First-principles data

Ta2NbSi6 in C222, (001) surface, 19.7 Å film by PBE (remark: doubtful: it includes the strain energy of another functional's geometry) => E_surf 2.4 J m⁻²
MoGaAs (molybdenum gallium arsenide) in Fmm2, at a (110) biaxial strain of +0.8% by rev-vdW-DF2 => electronic density of states near the Fermi level (within about 0.4 eV) 0.287 states/eV per atom